First-principles data

compound; space group; measured; functional; result
zirconium gold carbide Zr4Au2C3; No. 164; -; r²SCAN; net magnetization 0.00 μB per atom
lead oxide Pb3O4; No. 135; band gap = 2.25 eV (red lead); HSE06; calculated energy band gap 2.08 eV
Cs2NaAcH6; Fm-3m; -; r²SCAN; E_form -0.30 eV per atom
Ca16BiSi7O31F; No. 8; -; PBE0; average volume per atom 14.0 Å^3/atom